Computed values

compound; space group; functional; remark; result; measured
FeP4O11; P-1; PBEsol+DMFT at 600 K, paramagnetic; -; "largest DMFT instantaneous on-site magnetic moment (z component) 3.89 μ_B; largest dynamically screened local magnetic moment along a single axis in the paramagnetic phase (DMFT) 3.88 μ_B; E_g (DMFT, paramagnetic) 3.28 eV"; -
HgMoO4; I41/a; r2SCAN; -; net magnetic moment μ 0.00 Bohr magnetons per atom; -
antiperovskite Ce3AlN; -; r2SCAN; the magnetic order is undecided; "max. atomic moment 0.79 μ_B; μ_0M 0.00 T; abs(P(E_F)) 0.00 %; energy by which FM order is favored over the best competing order 0.0 meV per magnetic atom"; -
L12 MnPd3; Pm-3m; r2SCAN; the magnetic order is undecided; "max. atomic moment 4.18 μ_B; μ_0M 0.00 T; abs(P(E_F)) 0.00 %; energy by which FM order is favored over the best competing order -4 meV per magnetic atom"; MnPd3 (phase not stated): ordered moment = 4 μB (for Mn, neutron diffraction)